According to DFT-r2SCAN, KCr5S8 (C2/m) has a net moment per magnetic atom from an unconstrained noncollinear calculation of 0.00 μB.